First-principles data

r²SCAN on r²SCAN+rVV10 geometries run on TaN(100) (cubic, clean, distorted), C atom (bonded to 3 H and Si; one of 3 alike) of intact adsorbed SiMe3Cl, at a coverage of 0.65/nm² (remark: the thin slab distorts; the surface is metastable, as it has a lower form; at best metastable, as a reacted form is lower) finished: ground-state QTAIM charge of C = -0.76 e, peak-to-peak variation of the initial-state carbon 1s shift among like atoms = 0.16 eV
harmonic transition-state theory on r²SCAN+rVV10//rev-vdW-DF2 run on dissociation of adsorbed CpH into adsorbed Cp and H on N/Ti-terminated TiN(100) (remark: the same calculation in rev-vdW-DF2 missed its lab check on barriers) finished: log10 of the forward rate constant in s⁻¹ at 200 °C = 7.8, log10 of the forward rate constant in s⁻¹ at 300 °C = 8.6, log10 of the forward rate constant in s⁻¹ at 400 °C = 9.2, log10 of the backward rate constant in site⁻¹ s⁻¹ at 300 °C and unit coverages = 2.9, log10 γ at 300 °C, γ = reaction probability per gas-surface collision = -0.9
r²SCAN molecular dynamics run on clean (111) surface of platinum, one impact of a neutral 4 eV Xe atom, incidence angle 45° from the surface normal, impact parameters 1.08 and 1.87 Å to two top-layer Pt atoms, slab at 0 K, depth measured from the topmost host atom, positive inward (remark: one trajectory, not a mean) finished: distance of the incident particle from the nearest target atom 1.3 fs into the simulation = 4.47 Å, distance of the incident particle from the nearest target atom 27.2 fs into the simulation = 3.94 Å, distance of the incident particle from the nearest target atom 53.6 fs into the simulation = 3.42 Å, distance of the incident particle from the nearest target atom 80.1 fs into the simulation = 2.95 Å, distance of the incident particle from the nearest target atom 107.4 fs into the simulation = 2.59 Å, distance of the incident particle from the nearest target atom 137.1 fs into the simulation = 2.50 Å
HISS run on vacant O site near the boundary between non-crystalline SiO2 and non-crystalline InGaZnO4, 1.2 Å into the amorphous InGaZnO4 from interface 2, total charge +2, reaction: H in the O vacancy + H on a nearby anion → the vacancy + H2 (remark: one path at one site in one model; the bonds that change differ from those named; an end point may not be fully relaxed; may include a change elsewhere in the stack; the path dips below its end; the reactants have a lower arrangement; not checked against measurements) finished: reaction energy = 0.16 eV
r²SCAN-D4//ωB97X-D3(BJ) run on Cl⁻ formation from gaseous AgCl(C2H4) by electron-induced ion-pair dissociation, leaving Ag(C2H4)⁺ (remark: not checked against measurements) finished: minimum energy thermochemically required for the reaction at 0 K = 6.94 eV
r²SCAN on r²SCAN+rVV10 geometries run on OSG (SiCOH) with one methyl group per Si atom (modeled as Si22C22O33H66), reaction Si-CH3 + HCl → Si-Cl + CH4 of one molecule with one Si-CH3 bond, for one representative 1.84 Å Si–C bond, attacked Si coordinated by 3 O and 1 C, leaving C by 3 H and 1 Si, at 109°, 112° and 112° to the breaking bond (remark: barely checked against measurements; the glass is a bond-switching model; probably about 0.2 eV too low, to judge by coupled cluster on molecules) finished: transition state energy ETS (referenced to the free gas and pristine glass) = 1.84 eV, activation energy Ea from the lowest-energy pre-reaction state at the bond = 2.12 eV
r2SCAN run on amorphous ternary oxide containing gallium and zinc in a mole ratio of 2 to 1, O atom (neighbours Ga at 1.89 Å (which has 4 O), Ga at 1.91 Å (4 O), Ga at 1.96 Å (5 O); 2.47 Å from the defect) at an O vacancy (charge +2; the missing O was bonded to 3 Ga; nearest metals Ga at 2.2 Å, Ga at 2.2 Å, Ga at 2.8 Å, Ga at 3.3 Å and Zn at 3.4 Å) (remark: such values missed their lab check; a learned potential made the glass; includes a lasting rearrangement of the glass; the sign means little, as η is near 1) finished: oxygen-17 quadrupolar coupling C_Q = 5.23 MHz, η (EFG) = 0.85
r²SCAN+rVV10 run on polar orthorhombic (Pca21) HfO2 with Ca on 6.25% of the cation sites and compensating vacancies on 3.12% of the O sites, (001) film at -2% biaxial strain, one quasi-random Hf30Ca2O62 cell finished: volume per cation = 32.58 Å³, d_polar, anion average, referenced to fluorite sites = 0.279 Å, average in-plane normal stress, (σ1 + σ2)/2, tension positive = -9.5 GPa
LAK run on ZrBi2 in Pnnm, r2SCAN structure, axes c < a < b (remark: without dispersion, so weakly bound layers or chains may lie too far apart) finished: ballistic-limit conductance per cross-sectional area, current crossing the (001) plane = 0.0933 ×10¹⁵ S/m², ballistic-limit conductance per cross-sectional area, current crossing the (100) plane = 0.0676 ×10¹⁵ S/m², ballistic-limit conductance per cross-sectional area, current crossing the (010) plane = 0.109 ×10¹⁵ S/m², ballistic-limit conductance per cross-sectional area, current crossing the (110) plane = 0.0813 ×10¹⁵ S/m², ballistic-limit conductance per cross-sectional area, current crossing the (101) plane = 0.0911 ×10¹⁵ S/m², ballistic-limit conductance per cross-sectional area, current crossing the (011) plane = 0.0951 ×10¹⁵ S/m²
HSE06 on r²SCAN geometries run on a-InGaZnO4 at a low density of 4.75 g/cm³, O atom (bonded to 1 Ga and 3 Zn; to 1 Ga and 2 Zn without the defect; 2.44 Å from the defect) at an O vacancy holding one H (charge +1; as H on metal; the missing O was bonded to 2 Ga and 1 Zn; nearest metals Zn at 2.0 Å, Ga at 2.5 Å, Ga at 3.3 Å, In at 3.6 Å and In at 3.7 Å) (remark: such values missed their lab check; a learned potential made the glass; includes a lasting rearrangement of the glass) finished: oxygen-17 quadrupolar coupling C_Q = 3.23 MHz
r²SCAN-D4//PBE0-D3(BJ) run on gas-phase reaction ReO3Me + NH3 → ReO3(NH2) + CH4 (remark: not checked against measurements; the barrier from the reactants' complex may be much higher) finished: single-step enthalpy of the transition state relative to separated reactants at 298 K = 144.0 kJ/mol
scalar-relativistic r²SCAN run on isolated neutral Na–Ir atom pair, lowest-energy electronic state found finished: highest occupied molecular orbital energy at a separation of 0.6 Å = -5.54 eV, highest occupied molecular orbital energy at a separation of 0.7 Å = -4.90 eV, highest occupied molecular orbital energy at a separation of 0.8 Å = -4.74 eV, highest occupied molecular orbital energy at a separation of 0.9 Å = -3.57 eV, highest occupied molecular orbital energy at a separation of 1 Å = -2.85 eV, highest occupied molecular orbital energy at a separation of 1.1 Å = -3.61 eV